compound & case & functional & remark & result \\
\hline
amorphous-phase La$_2$Si$_2$O$_7$ & reaction La-O + NH3 → La-NH2 + H-O of one molecule with one La-O bond, at one 2.68 Å bond picked as typical, with the attacked La bonded to 7 O, and the leaving O to 1 Si and 3 La at angles of 88°, 102° and 105° to the bond & r2SCAN on r2SCAN+rVV10 geometries & barely checked against measurements; a learned potential made the glass; other bonds change too; probably about 0.2 eV too low, to judge by coupled cluster on molecules; the search is unsure in glasses with a metal; includes a lasting rearrangement of the glass; a higher saddle may lie on the way & transition-state energy relative to the gas-phase molecule and pristine glass 2.06 eV \\
hydroxylated anatase TiO2(001), with 4.7 terminal OH per nm² & reaction O-H* + TiCp(NMe2)3 → O-Ti(NMe2)3* + CpH (first ligand exchange), 1.28 nm² cell & RPBE//r2SCAN+rVV10 & r2SCAN+rVV10 missed its lab check on barriers; a barrierless path may exist; a lower path may exist & ΔE$_{TS}$ with reactants at infinite separation as reference 1.83 eV \\
amorphous Zn2SiO4 & reaction Zn-O + HF → Zn-F + H-O of one molecule with one Zn-O bond, at one 1.95 Å bond picked as typical, with the attacked Zn bonded to 4 O, and the leaving O to 1 Si and 2 Zn at angles of 109° and 135° to the bond & r2SCAN on r2SCAN+rVV10 geometries & barely checked against measurements; a learned potential made the glass; other bonds change too; probably about 0.2 eV too low, to judge by coupled cluster on molecules; the search is unsure in glasses with a metal; the attacked bond doesn't fully break; a higher saddle may lie on the way & transition-state energy relative to the gas-phase molecule and pristine glass 0.78 eV \\
bare monoclinic HfO2(-111) & ligand transfer O* + BBr3 → O-BBr2* + Br*, which hands Br to a top Hf atom (originally bonded to 6 O), 1.31 nm² cell & rev-vdW-DF2//r2SCAN+rVV10 & not checked against measurements; a higher saddle may lie on the way; the saddle covers only a later part of the step & saddle-point energy relative to the separated reactants -2.50 eV \\
amorphous MgSiO3 & reaction Si-O + H2 → Si-H + H-O of one molecule with one Si-O bond, at one 1.73 Å bond picked as typical, with the attacked Si bonded to 4 O, and the leaving O to 2 Si and 1 Mg at angles of 94° and 158° to the bond & r2SCAN on r2SCAN+rVV10 geometries & barely checked against measurements; a learned potential made the glass; other bonds change too; probably about 0.2 eV too low, to judge by coupled cluster on molecules; the search is unsure in glasses with a metal; a higher saddle may lie on the way & transition-state energy relative to the gas-phase molecule and pristine glass 2.69 eV; E$_a$ (from the molecule's lowest state next to the bond) 1.54 eV \\
amorphous-phase GeS$_2$ & reaction Ge-S + HCl → Ge-Cl + H-S of one molecule with one Ge-S bond, at one 2.35 Å bond picked for a low transition state, with the attacked Ge bonded to 2 S, and the leaving S to 2 Ge at an angle of 83° to the bond & rev-vdW-DF2 on r2SCAN+rVV10 geometries & barely checked against measurements; a learned potential made the glass; probably about 0.2 eV too low, to judge by coupled cluster on molecules; the attacked bond doesn't fully break & transition-state energy relative to the gas-phase molecule and pristine glass -0.10 eV \\
amorphous-phase GeSe & reaction Ge-Se + NH3 → Ge-NH2 + H-Se of one molecule with one Ge-Se bond, at one 2.5 Å bond picked for a low transition state, with the attacked Ge bonded to 2 Se, and the leaving Se to 2 Ge at an angle of 93° to the bond & rev-vdW-DF2 on r2SCAN+rVV10 geometries & barely checked against measurements; a learned potential made the glass; probably about 0.2 eV too low, to judge by coupled cluster on molecules; the attacked bond doesn't fully break & transition-state energy relative to the gas-phase molecule and pristine glass 1.42 eV; E$_a$ (from the molecule's lowest state next to the bond) 1.73 eV \\
amorphous HfSiO4 & reaction Hf-O + CH3OH → Hf-OCH3 + H-O of one molecule with one Hf-O bond, at one 2.19 Å bond picked as typical, with the attacked Hf bonded to 7 O, and the leaving O to 1 Si and 2 Hf at angles of 87° and 136° to the bond & PBE0-D3(BJ) on r2SCAN+rVV10 geometries & barely checked against measurements; a learned potential made the glass; other bonds change too; probably about 0.2 eV too low, to judge by coupled cluster on molecules; the search is unsure in glasses with a metal; the attacked bond doesn't fully break & transition-state energy relative to the gas-phase molecule and pristine glass 2.05 eV \\
amorphous-phase WO$_3$ & reaction W-O + H2S → W-SH + H-O of one molecule with one W-O bond, at one 2.02 Å bond picked as typical, with the attacked W bonded to 5 O, and the leaving O to 2 W at an angle of 170° to the bond & rev-vdW-DF2 on r2SCAN+rVV10 geometries & barely checked against measurements; a learned potential made the glass; its cells are open ones, with large voids; probably about 0.2 eV too low, to judge by coupled cluster on molecules; the search is unsure in glasses with a metal; the attacked bond doesn't fully break & transition-state energy relative to the gas-phase molecule and pristine glass 0.52 eV \\
sp²-bonded amorphous BN & reaction B-N + H2S → B-SH + H-N of one molecule with one B-N bond, mean over 3 typical bonds & PBE0-D3(BJ) on r2SCAN+rVV10 geometries & barely checked against measurements; the glass is a bond-switching model; probably about 0.2 eV too low, to judge by coupled cluster on molecules; at some sites the attacked bond doesn't fully break; at some sites a higher saddle may lie on the way & transition-state energy relative to the gas-phase molecule and pristine glass 1.91 eV; E$_a$ (from the molecule's lowest state next to the bond) 2.16 eV \\
hydrogenated amorphous silicon carbonitride (SiCN:H) with 21% H (modelled as Si46N32C26H28) & reaction Si-C + H2 → Si-H + H-C of one molecule with one Si-C bond, at one 1.9 Å bond picked as typical, with the attacked Si bonded to 3 N and 1 C, and the leaving C to 1 H and 3 Si at angles of 87°, 123° and 136° to the bond & PBE0-D3(BJ) on r2SCAN+rVV10 geometries & barely checked against measurements; the glass is a bond-switching model; other bonds change too; this glass's gap and easiest reactions may be those of defects; probably about 0.2 eV too low, to judge by coupled cluster on molecules & transition-state energy relative to the gas-phase molecule and pristine glass 2.88 eV; E$_a$ (from the molecule's lowest state next to the bond) 2.82 eV \\
OH-terminated α-quartz SiO$_2$(0001) (geminal silanols, 9.7 OH/nm²) & etch step (*O)2SiCl2 + HCl(g) + H2O(g) → (*O)SiCl3 + *OH + H2O(g) (HCl breaking the Si-O back bond, with H2O as the proton's relay), 1.44 nm² cell & rev-vdW-DF2//r2SCAN+rVV10 & r2SCAN+rVV10 missed its lab check on barriers; a lower path may exist & saddle-point energy relative to the separated-reactant asymptote 1.16 eV; transition-state energy relative to the adsorbed products 1.17 eV \\
amorphous-phase Nb$_2$O$_5$ & reaction Nb-O + CH3OH → Nb-OCH3 + H-O of one molecule with one Nb-O bond, at one 2.05 Å bond picked as typical, with the attacked Nb bonded to 7 O, and the leaving O to 2 Nb at an angle of 110° to the bond & r2SCAN+rVV10 & barely checked against measurements; a learned potential made the glass; other bonds change too; probably about 0.2 eV too low, to judge by coupled cluster on molecules; the search is unsure in glasses with a metal; the attacked bond doesn't fully break & transition-state energy relative to the gas-phase molecule and pristine glass 0.73 eV \\
organosilicate glass (SiCOH) with CH3/Si = 1 (Si$_{22}$C$_{22}$O$_{33}$H$_{66}$ model) & reaction Si-O + H2S → Si-SH + H-O of one molecule with one Si-O bond, at one 1.63 Å bond picked for a low transition state, with the attacked Si bonded to 3 O and 1 C, and the leaving O to 2 Si at an angle of 132° to the bond & r2SCAN+rVV10 & barely checked against measurements; the glass is a bond-switching model; probably about 0.2 eV too low, to judge by coupled cluster on molecules & transition-state energy relative to the gas-phase molecule and pristine glass 1.36 eV; E$_a$ (from the molecule's lowest state next to the bond) 1.77 eV \\
Si$_{36}$F$_8$O$_{68}$ model of FSG (SiOF) containing 7 atom % F & reaction Si-O + H2S → Si-SH + H-O of one molecule with one Si-O bond, at one 1.59 Å bond picked as typical, with the attacked Si bonded to 1 F and 3 O, and the leaving O to 2 Si at an angle of 153° to the bond & r2SCAN+rVV10 & barely checked against measurements; the glass is a bond-switching model; probably about 0.2 eV too low, to judge by coupled cluster on molecules; the attacked bond doesn't fully break & transition-state energy relative to the gas-phase molecule and pristine glass 2.03 eV; E$_a$ (from the molecule's lowest state next to the bond) 2.34 eV \\
amorphous Si3N4 with 4.3 NH2 and 4.3 NH per nm² & etch step (*N)2(*NH)SiF + HF(g) + HF(g) → (*N)(*NH)SiF2 + *NH + HF(g) (HF breaking the Si-N back bond (to *N), with a second HF as the proton's relay), at the Si that starts bonded to F at 1.61, N at 1.70, N at 1.78 and N at 1.82 Å, whose 1.78 Å bond breaks, 1.16 nm² cell & HSE06-D3(BJ)//r2SCAN+rVV10 & r2SCAN+rVV10 missed its lab check on barriers; a higher saddle may lie on the way; its edge-sharing tetrahedra may be unusually reactive; one patch of a glass that a learned potential made; one site of one small amorphous model; the surface is metastable, as it has a lower form & saddle-point energy relative to the separated-reactant asymptote 0.02 eV; transition-state energy relative to the adsorbed products 1.86 eV \\